Relaxed structures from a DFT study of TaSi2 (P6222); C40 structure, in tension along [2-1-10]

They can include metastable forms, forms that only their symmetry keeps from distorting, and reference structures, such as a clean host or a free molecule. Many lattices were held, and may come from another functional.

The crystal (TaSi2), relaxed in r2SCAN with its tensile strain held at 1% and its other strains free:
{"group": "C222", "cell": {"a": 4.825, "b": 8.264, "c": 6.544}, "sites": [["Si", "4h", 0, 0.3418, 0.5], ["Si", "8l", 0.2368, 0.4207, 0.8332], ["Ta", "2d", 0, 0, 0.5], ["Ta", "4k", 0.25, 0.25, 0.1672]]}

The crystal (TaSi2), relaxed in r2SCAN with its tensile strain held at 2.5% and its other strains free:
{"group": "C222", "cell": {"a": 4.897, "b": 8.246, "c": 6.527}, "sites": [["Si", "4h", 0, 0.1582, 0.5], ["Si", "8l", 0.2358, 0.0795, 0.1671], ["Ta", "2c", 0, 0.5, 0.5], ["Ta", "4k", 0.25, 0.25, 0.8321]]}

The crystal (TaSi2), relaxed in r2SCAN with its tensile strain held at 5% and its other strains free:
{"group": "C222", "cell": {"a": 5.016, "b": 8.225, "c": 6.502}, "sites": [["Si", "4h", 0, 0.1585, 0.5], ["Si", "8l", 0.2343, 0.0798, 0.1675], ["Ta", "2c", 0, 0.5, 0.5], ["Ta", "4k", 0.25, 0.25, 0.8307]]}

The crystal (TaSi2), relaxed in r2SCAN with its tensile strain held at 7.5% and its other strains free:
{"group": "C222", "cell": {"a": 5.136, "b": 8.196, "c": 6.482}, "sites": [["Si", "4h", 0, 0.1597, 0.5], ["Si", "8l", 0.2327, 0.0799, 0.1679], ["Ta", "2c", 0, 0.5, 0.5], ["Ta", "4k", 0.25, 0.25, 0.8298]]}

The crystal (TaSi2), relaxed in r2SCAN with its tensile strain held at 10% and its other strains free:
{"group": "C222", "cell": {"a": 5.255, "b": 8.179, "c": 6.46}, "sites": [["Si", "4h", 0, 0.1613, 0.5], ["Si", "8l", 0.2306, 0.0798, 0.1684], ["Ta", "2c", 0, 0.5, 0.5], ["Ta", "4k", 0.25, 0.25, 0.8286]]}

The crystal (TaSi2), relaxed in r2SCAN with its tensile strain held at 12.5% and its other strains free:
{"group": "C222", "cell": {"a": 5.375, "b": 8.164, "c": 6.432}, "sites": [["Si", "4h", 0, 0.163, 0.5], ["Si", "8l", 0.2277, 0.0794, 0.1689], ["Ta", "2c", 0, 0.5, 0.5], ["Ta", "4k", 0.25, 0.25, 0.8278]]}

The crystal (TaSi2), relaxed in r2SCAN with its tensile strain held at 15% and its other strains free:
{"group": "C222", "cell": {"a": 5.494, "b": 8.154, "c": 6.405}, "sites": [["Si", "4h", 0, 0.1646, 0.5], ["Si", "8l", 0.2243, 0.0788, 0.1693], ["Ta", "2c", 0, 0.5, 0.5], ["Ta", "4k", 0.25, 0.25, 0.8262]]}

The crystal (TaSi2), relaxed in r2SCAN with its tensile strain held at 20% and its other strains free:
{"group": "C222", "cell": {"a": 5.733, "b": 8.143, "c": 6.322}, "sites": [["Si", "4g", 0, 0.1693, 0], ["Si", "8l", 0.2164, 0.0774, 0.671], ["Ta", "2b", 0, 0.5, 0], ["Ta", "4k", 0.25, 0.25, 0.3239]]}

The crystal (TaSi2), relaxed in r2SCAN with its tensile strain held at 22.5% and its other strains free:
{"group": "C222", "cell": {"a": 5.852, "b": 8.15, "c": 6.267}, "sites": [["Si", "4h", 0, 0.3267, 0.5], ["Si", "8l", 0.2124, 0.4234, 0.8276], ["Ta", "2d", 0, 0, 0.5], ["Ta", "4k", 0.25, 0.25, 0.1768]]}

The crystal (TaSi2), relaxed in r2SCAN with its tensile strain held at 17.5% and its other strains free:
{"group": "C222", "cell": {"a": 5.613, "b": 8.147, "c": 6.364}, "sites": [["Si", "4h", 0, 0.167, 0.5], ["Si", "8l", 0.2207, 0.0782, 0.1701], ["Ta", "2c", 0, 0.5, 0.5], ["Ta", "4k", 0.25, 0.25, 0.8251]]}

The crystal (TaSi2), relaxed in PBEsol with its tensile strain held at 1% and its other strains free:
{"group": "C222", "cell": {"a": 4.809, "b": 8.235, "c": 6.548}, "sites": [["Si", "4h", 0, 0.1592, 0.5], ["Si", "8l", 0.2383, 0.0798, 0.1669], ["Ta", "2c", 0, 0.5, 0.5], ["Ta", "4k", 0.25, 0.25, 0.8328]]}

The crystal (TaSi2), relaxed in PBEsol with its tensile strain held at 2.5% and its other strains free:
{"group": "C222", "cell": {"a": 4.881, "b": 8.216, "c": 6.532}, "sites": [["Si", "4h", 0, 0.3409, 0.5], ["Si", "8l", 0.2374, 0.4199, 0.8328], ["Ta", "2d", 0, 0, 0.5], ["Ta", "4k", 0.25, 0.25, 0.1679]]}

The crystal (TaSi2), relaxed in PBEsol with its tensile strain held at 5% and its other strains free:
{"group": "C222", "cell": {"a": 5.0, "b": 8.191, "c": 6.505}, "sites": [["Si", "4g", 0, 0.1594, 0], ["Si", "8l", 0.2362, 0.0804, 0.6676], ["Ta", "2b", 0, 0.5, 0], ["Ta", "4k", 0.25, 0.25, 0.3306]]}

The crystal (TaSi2), relaxed in PBEsol with its tensile strain held at 7.5% and its other strains free:
{"group": "C222", "cell": {"a": 5.119, "b": 8.165, "c": 6.482}, "sites": [["Si", "4h", 0, 0.1605, 0.5], ["Si", "8l", 0.2348, 0.0806, 0.1681], ["Ta", "2c", 0, 0.5, 0.5], ["Ta", "4k", 0.25, 0.25, 0.8297]]}

The crystal (TaSi2), relaxed in PBEsol with its tensile strain held at 10% and its other strains free:
{"group": "C222", "cell": {"a": 5.238, "b": 8.143, "c": 6.463}, "sites": [["Si", "4h", 0, 0.162, 0.5], ["Si", "8l", 0.233, 0.0805, 0.1686], ["Ta", "2c", 0, 0.5, 0.5], ["Ta", "4k", 0.25, 0.25, 0.8282]]}

The crystal (TaSi2), relaxed in PBEsol with its tensile strain held at 12.5% and its other strains free:
{"group": "C222", "cell": {"a": 5.357, "b": 8.128, "c": 6.434}, "sites": [["Si", "4h", 0, 0.1633, 0.5], ["Si", "8l", 0.2305, 0.0803, 0.1691], ["Ta", "2c", 0, 0.5, 0.5], ["Ta", "4k", 0.25, 0.25, 0.8271]]}

The crystal (TaSi2), relaxed in PBEsol with its tensile strain held at 15% and its other strains free:
{"group": "C222", "cell": {"a": 5.476, "b": 8.114, "c": 6.407}, "sites": [["Si", "4h", 0, 0.3353, 0.5], ["Si", "8l", 0.2276, 0.4202, 0.8306], ["Ta", "2d", 0, 0, 0.5], ["Ta", "4k", 0.25, 0.25, 0.1744]]}

The crystal (TaSi2), relaxed in PBEsol with its tensile strain held at 22.5% and its other strains free:
{"group": "C222", "cell": {"a": 5.833, "b": 8.105, "c": 6.276}, "sites": [["Si", "4g", 0, 0.1724, 0], ["Si", "8l", 0.2167, 0.0783, 0.672], ["Ta", "2b", 0, 0.5, 0], ["Ta", "4k", 0.25, 0.25, 0.3217]]}

The crystal (TaSi2), relaxed in PBEsol with its tensile strain held at 17.5% and its other strains free:
{"group": "C222", "cell": {"a": 5.595, "b": 8.107, "c": 6.367}, "sites": [["Si", "4h", 0, 0.1671, 0.5], ["Si", "8l", 0.2245, 0.0795, 0.1702], ["Ta", "2c", 0, 0.5, 0.5], ["Ta", "4k", 0.25, 0.25, 0.8246]]}

The crystal (TaSi2), relaxed in PBEsol with its tensile strain held at 20% and its other strains free:
{"group": "C222", "cell": {"a": 5.714, "b": 8.104, "c": 6.325}, "sites": [["Si", "4h", 0, 0.1699, 0.5], ["Si", "8l", 0.2208, 0.0789, 0.1711], ["Ta", "2c", 0, 0.5, 0.5], ["Ta", "4k", 0.25, 0.25, 0.8233]]}

The crystal (TaSi2), relaxed in RPBE with its tensile strain held at 1% and its other strains free:
{"group": "C222", "cell": {"a": 4.874, "b": 8.346, "c": 6.612}, "sites": [["Si", "4h", 0, 0.1587, 0.5], ["Si", "8l", 0.2375, 0.0796, 0.1668], ["Ta", "2c", 0, 0.5, 0.5], ["Ta", "4k", 0.25, 0.25, 0.8328]]}

The crystal (TaSi2), relaxed in RPBE with its tensile strain held at 2.5% and its other strains free:
{"group": "C222", "cell": {"a": 4.946, "b": 8.326, "c": 6.595}, "sites": [["Si", "4g", 0, 0.1587, 0], ["Si", "8l", 0.2366, 0.0798, 0.6671], ["Ta", "2b", 0, 0.5, 0], ["Ta", "4k", 0.25, 0.25, 0.332]]}

The crystal (TaSi2), relaxed in RPBE with its tensile strain held at 5% and its other strains free:
{"group": "C222", "cell": {"a": 5.067, "b": 8.301, "c": 6.569}, "sites": [["Si", "4h", 0, 0.159, 0.5], ["Si", "8l", 0.2353, 0.0802, 0.1675], ["Ta", "2c", 0, 0.5, 0.5], ["Ta", "4k", 0.25, 0.25, 0.8306]]}

The crystal (TaSi2), relaxed in RPBE with its tensile strain held at 7.5% and its other strains free:
{"group": "C222", "cell": {"a": 5.188, "b": 8.274, "c": 6.548}, "sites": [["Si", "4h", 0, 0.3399, 0.5], ["Si", "8l", 0.234, 0.4197, 0.8321], ["Ta", "2d", 0, 0, 0.5], ["Ta", "4k", 0.25, 0.25, 0.1704]]}

The crystal (TaSi2), relaxed in RPBE with its tensile strain held at 10% and its other strains free:
{"group": "C222", "cell": {"a": 5.308, "b": 8.253, "c": 6.527}, "sites": [["Si", "4g", 0, 0.1617, 0], ["Si", "8l", 0.2321, 0.0802, 0.6684], ["Ta", "2b", 0, 0.5, 0], ["Ta", "4k", 0.25, 0.25, 0.3284]]}

The crystal (TaSi2), relaxed in RPBE with its tensile strain held at 12.5% and its other strains free:
{"group": "C222", "cell": {"a": 5.429, "b": 8.238, "c": 6.498}, "sites": [["Si", "4h", 0, 0.1635, 0.5], ["Si", "8l", 0.2294, 0.0799, 0.1689], ["Ta", "2c", 0, 0.5, 0.5], ["Ta", "4k", 0.25, 0.25, 0.8275]]}

The crystal (TaSi2), relaxed in RPBE with its tensile strain held at 15% and its other strains free:
{"group": "C222", "cell": {"a": 5.55, "b": 8.228, "c": 6.469}, "sites": [["Si", "4h", 0, 0.1652, 0.5], ["Si", "8l", 0.2261, 0.0793, 0.1694], ["Ta", "2c", 0, 0.5, 0.5], ["Ta", "4k", 0.25, 0.25, 0.826]]}

The crystal (TaSi2), relaxed in RPBE with its tensile strain held at 20% and its other strains free:
{"group": "C222", "cell": {"a": 5.791, "b": 8.215, "c": 6.387}, "sites": [["Si", "4h", 0, 0.1695, 0.5], ["Si", "8l", 0.2181, 0.0781, 0.1709], ["Ta", "2c", 0, 0.5, 0.5], ["Ta", "4k", 0.25, 0.25, 0.8231]]}

The crystal (TaSi2), relaxed in RPBE with its tensile strain held at 22.5% and its other strains free:
{"group": "C222", "cell": {"a": 5.912, "b": 8.211, "c": 6.335}, "sites": [["Si", "4h", 0, 0.1729, 0.5], ["Si", "8l", 0.214, 0.0773, 0.1721], ["Ta", "2c", 0, 0.5, 0.5], ["Ta", "4k", 0.25, 0.25, 0.8222]]}

The crystal (TaSi2), relaxed in RPBE with its tensile strain held at 17.5% and its other strains free:
{"group": "C222", "cell": {"a": 5.67, "b": 8.219, "c": 6.428}, "sites": [["Si", "4h", 0, 0.3325, 0.5], ["Si", "8l", 0.2226, 0.4212, 0.8298], ["Ta", "2d", 0, 0, 0.5], ["Ta", "4k", 0.25, 0.25, 0.1753]]}
